First-principles data

PBEsol predicts that YMgAl₄ [F4̄3m, #216] has a lowest zone-center optical phonon frequency (negative if imaginary) of 158.7 cm-1 and a conduction-electron mean free path at 300 K of 3.520 nm.
PBEsol gives Sc₂NiTl [P4/mmm, #123] an elastic stiffness coefficient c13 of 71.09 GPa, an elastic stiffness coefficient c33 of 121.9 GPa, an elastic stiffness coefficient c44 of 48.11 GPa, a Poisson's ratio from the Hill-averaged bulk and shear moduli of 0.296, a polycrystalline P-wave velocity of 4.363 km s⁻¹ and a polycrystalline transverse sound velocity of 2.348 km s⁻¹.
MVS gives GaAl₂PAs₂ [Imm2, #44] a theoretical bandgap energy of 2.13 eV.
optB88-vdW gives Ag₂Ga₂S₃Se [R3m, #160] (lattice parameters set to In₂Ga₂S₃Se values) a density of states within about 0.2 eV of the Fermi energy of 0.406 states/eV per atom.
PBEsol predicts that NbNi4Al5 [P4/mmm] has a lowest zone-center optical phonon frequency (negative if imaginary) of 91.44 cm-1, a phonon resistivity ρ_ph perpendicular to c at T = 300 K of 11.37 μΩ·cm, a phonon-induced electrical resistivity in the c direction at 300 K of 17.14 μΩ·cm, a λ_ep of 0.267 and a conduction-electron mean free path at 300 K of 11.02 nm.
r2SCAN+rVV10 predicts that La₃FeRu₂Co₆ [C2/m, #12] has a magnetization M of 0.93 μB per atom.
HSE06 predicts that AuNiO₂ [R3̄m, #166] has a density of states within about 0.2 eV of the Fermi energy of 0.308 states/eV per atom, a spin polarization near the Fermi level of 78.93 % and a maximum local spin moment of 1.435 μB.
r2SCAN+D3(BJ) gives VNO2F6 [Cmmm] (at 4 GPa) (remark: doubtful) a b lattice parameter of 6.231 angstrom, a minimum distance from N to its nearest neighbors of 1.113 angstrom, a longest N–neighbour distance in the first coordination sphere of 1.113 angstrom and a relative volume change of -11.94 %.